## TaV2Mo5 (I4/mmm)
DFT (PBEsol) results
C33: 446.3 GPa
C44: 79.95 GPa
VRH Poisson's ratio: 0.324
aggregate compressional wave velocity VP: 6.040 km/s
polycrystalline shear wave velocity: 3.080 km/s
elastic-constant Debye temperature TD: 417.1 K

## MoSi2-type Ti2Zn
DFT (PBEsol) results
wavenumber of the lowest-lying optical phonon at the Brillouin zone centre (negative if imaginary): 191.4 1/cm

## Ti2InN (R-3m)
r2SCAN meta-GGA results
cell length a: 3.069 Å
cell length c: 21.10 Å
calculated density: 6.498 g/cm³
mean nearest-neighbour distance: 2.317 Å
lab value: Ti2InN (P63/mmc): density 6.54 g/cm³ (theoretical density from lattice parameters)

## In3BN2P2 (P-4m2), +0.75% biaxial strain in the (001) plane
HISS+SOC results
cell volume per atom: 16.5 Å³ per atom